Computed values

Within DFT (r2SCAN), the (100) surface of Fe2PtNi in I4/mmm (7.3 Å film) is found to have a work function of 4.7 eV.
Within DFT-PBEsol, Cu2YMg2Ge2(11-20) surface in R-3m, No. 166 (10.5 Å film) is found to have a work function of 4.0 eV.
InNi2Y(11-20) surface in R-3m, No. 166 (8.8 Å film) was studied in DFT (r2SCAN), where its work function equals 4.1 eV.
Hf3P(110) surface in I-4, No. 82 (15.0 Å film) was studied in r2SCAN+SOC, where its work function equals 3.3 eV.
A thin (100)-oriented layer of Zn9Hf2Sc (about 8 Å thick (on the ordered crystal's own axes), with Hg for the outermost Zn) was studied in DFT-PBEsol, where its work function equals 4.3 eV.
ScYAs(100) surface in P4/nmm, No. 129 (8.1 Å film) was studied in DFT (r2SCAN), where its work function equals 3.4 eV.
GaAuZr(010) surface in Pnma, No. 62 (8.0 Å film) was studied in DFT (r2SCAN), where its work function equals 4.2 eV.
MoTa2Ge2Si4(001) surface in C2, No. 5 (13.2 Å film) was studied in DFT (r2SCAN), where its work function equals 4.1 eV.
A (11-20) film of VO (about 9 Å thick, with S for the outermost O) was studied in DFT-PBEsol, where its work function equals 4.4 eV.
Within r2SCAN+SOC, PtRh2Ir(11-20) surface in R-3m, No. 166 (8.1 Å film) is found to have a work function of 4.8 eV.
Within DFT (r2SCAN), the (11-20) surface of Ti4AuC2As in P-6m2 (7.7 Å film) is found to have a work function of 3.9 eV.
Within BEEF-vdW, Nb2ScSi2(100) surface in P4/mbm, No. 127 (13.7 Å film) is found to have a work function of 4.1 eV.